C10H12Br2CuN4O2 (P-1), 1 GPa | r²SCAN+D3(BJ) | d_max from Cu to its first coordination shell: 2.006 Å | relative volume variation: -6.058 %
NiAgCu12Ge2 (nickel silver copper germanide) (Imm2), -3.6% equibiaxial strain in (001) | r2SCAN meta-GGA | d_max from Cu to its first coordination shell: 2.744 Å | strain along the (001) plane normal: 4.282 %
intermetallic Ca2Au2Cu3 (C2/m), +1.2% [001] uniaxial strain | r2SCAN meta-GGA | d_max from Cu to its first coordination shell: 3.181 Å | average Poisson strain: -0.406 %
LTO La2CuO4 | r2SCAN meta-GGA | d_max from Cu to its first coordination shell: 1.911 Å
MoCu2B4 (Immm), +2.25% uniaxial strain along [010] | r2SCAN meta-GGA | d_max from Cu to its first coordination shell: 2.336 Å | average Poisson strain: -0.573 %
Li8Cu (I4/mmm), +2% biaxial strain in the (100) plane, other dimensions held | r2SCAN meta-GGA (remark: doubtful) | d_max from Cu to its first coordination shell: 2.861 Å
CuV3O8 (copper vanadium oxide) (C2/m), +0.5% equibiaxial strain in (010) | r2SCAN meta-GGA (remark: doubtful) | d_max from Cu to its first coordination shell: 1.889 Å | strain along the (010) plane normal: -0.284 %
RhCu2Al4 (Cmmm), +1% biaxial strain in the (001) plane | r2SCAN meta-GGA | d_max from Cu to its first coordination shell: 3.076 Å | strain along the (001) plane normal: -0.735 %
SrCuSe2 (Cmcm), +2.4% biaxial strain in the (001) plane | r2SCAN meta-GGA | d_max from Cu to its first coordination shell: 2.417 Å | strain along the (001) plane normal: -1.094 %
IrNi4CuAl4 (Cm), -1.5% biaxial strain in the (100) plane | DFT (PBEsol) | d_max from Cu to its first coordination shell: 2.659 Å | strain along the (100) plane normal: 1.399 %
HfTi2Cu4Si4 (Imm2), -1% biaxial strain in the (010) plane | r2SCAN meta-GGA | d_max from Cu to its first coordination shell: 2.489 Å | strain along the (010) plane normal: 0.928 %
Cu2ZnGeSTe3 (Cm), +1.2% biaxial strain in the (001) plane | r2SCAN meta-GGA | d_max from Cu to its first coordination shell: 2.595 Å | strain along the (001) plane normal: -1.381 %
SrCaPd2CuGe3 (P1), +2% [001] uniaxial strain | r2SCAN meta-GGA | d_max from Cu to its first coordination shell: 2.436 Å | average Poisson strain: -0.944 %
CuPtCo2O4 (copper platinum cobalt oxide) (P2/c), 4 GPa | r2SCAN meta-GGA | d_max from Cu to its first coordination shell: 1.913 Å | relative volume variation: -1.758 %
intermetallic PtCu3 (Pmm2), -1% [010] uniaxial strain | DFT (PBEsol) | d_max from Cu to its first coordination shell: 2.753 Å | average Poisson strain: 0.285 %
Pd6CuAuIn2 (P-1), +0.8% biaxial strain in the (001) plane | r2SCAN meta-GGA | d_max from Cu to its first coordination shell: 3.051 Å | strain along the (001) plane normal: -0.702 %
wurtzite-stannite Cu2ZnSnS4 | HSE06 hybrid DFT | d_max from Cu to its first coordination shell: 2.347 Å
intermetallic Co2Pt2Cu3 (C2/m), +1.5% equibiaxial strain in (001) | DFT (PBEsol) | d_max from Cu to its first coordination shell: 2.708 Å | strain along the (001) plane normal: -1.313 %
intermetallic Cd5Cu (Cmmm) | r2SCAN meta-GGA | d_max from Cu to its first coordination shell: 3.044 Å
intermetallic Ba2FeCu3Ga10 (Cm), 2.5 GPa | r2SCAN meta-GGA | d_max from Cu to its first coordination shell: 2.600 Å | relative volume variation: -3.492 %
intermetallic Ni2AgCu5 (C2/m), +1% equibiaxial strain in (010) | DFT (PBEsol) | d_max from Cu to its first coordination shell: 2.693 Å | strain along the (010) plane normal: -0.840 %
CuInSnTeSe3 (P1), -1.2% [010] uniaxial strain | HSE06 hybrid DFT | d_max from Cu to its first coordination shell: 2.614 Å | average Poisson strain: 0.507 %
intermetallic Ir3Fe3Cu2 (Cmmm), -3.6% equibiaxial strain in (001) | DFT (PBEsol) | d_max from Cu to its first coordination shell: 2.653 Å | strain along the (001) plane normal: 4.061 %
Ni2Ag2Cu3Al3 (Cm), at 6 GPa | r2SCAN meta-GGA | d_max from Cu to its first coordination shell: 2.900 Å | relative volume variation: -4.148 %